{"formula": "CoCp(CO)2 adsorbed on Si(100)-(2×1), with one F on each dimer atom", "case": "coverage 0.85 per nm², intact", "xc": "r2SCAN+rVV10", "remark": "not checked against measurements; at best metastable, as a reacted form is lower in r2SCAN+rVV10", "adsorption energy (negative if bound) [eV]": -0.62}
{"formula": "AlCl3 molecule adsorbed on an amorphous Si2N2O surface bearing 1.7 NH2, 3.4 OH and 3.4 NH per square nanometer", "case": "undissociated, 0.85 molecules/nm²", "xc": "ωB97M-V//r2SCAN+rVV10", "remark": "not checked against measurements; one small patch, and a learned potential made the glass; counts from the monomer, though the vapour can be largely dimers; the surface is metastable, as it has a lower form; a bond of the surface opens", "adsorption energy (negative if bound) [eV]": -2.34}
{"formula": "adsorption system of WCl5 on hydroxylated TiO2(001) (anatase), 4.7 terminal OH nm^-2", "case": "undissociated, 0.78 molecules/nm²", "xc": "HSE06-D3//r2SCAN+rVV10", "remark": "not checked against measurements; the real surface's reconstruction is left out; a bond of the surface opens", "adsorption energy (negative if bound) [eV]": -2.32}
{"formula": "CH3F on clean Ru(0001)", "case": "undissociated, 0.99 molecules/nm²", "xc": "r2SCAN+rVV10", "remark": "this method missed its lab check", "adsorption energy (negative if bound) [eV]": -0.42}
{"formula": "cyclo[CH(CH2CH3)CH2CH2CH2CH2CH2] surface species on molybdenum (111)", "xc": "optB88-vdW//rev-vdW-DF2", "remark": "the same calculation in rev-vdW-DF2 missed its lab check", "adsorption energy (negative if bound) [eV]": -0.87, "formation energy (against CH4(g) and H2(g)) [eV]": 4.15}
{"formula": "adsorbed HfBr4 on a dried amorphous SiO2 surface having strained, exposed Si atoms and 1.4 free OH groups per nm²", "case": "undissociated, 0.69 molecules/nm²", "xc": "rev-vdW-DF2//r2SCAN+rVV10", "remark": "the same calculation in r2SCAN+rVV10 missed its lab check; one small patch, and a learned potential made the glass; the surface is metastable, as it has a lower form; at best metastable, as a reacted form is lower in r2SCAN+rVV10", "adsorption energy (negative if bound) [eV]": -0.97}
{"formula": "Co(CO)3(NO)* on Co(0001)", "xc": "rev-vdW-DF2", "remark": "this method missed its lab check; a ligand is bound by another atom than usual; some starts fell apart, so it may be short-lived", "adsorption energy (negative if bound) [eV]": -2.89, "formation energy (against Co(s), CH4(g), H2O(g), NH3(g) and H2(g)) [eV]": 5.71}
{"formula": "EtOH adsorbed on hydroxylated α-Al2O3(0001), with 15.3 bridging OH per nm²", "case": "coverage 0.73 per nm², intact", "xc": "RPA@PBEsol//r2SCAN+rVV10", "remark": "not checked against measurements", "adsorption energy (negative if bound) [eV]": -0.57}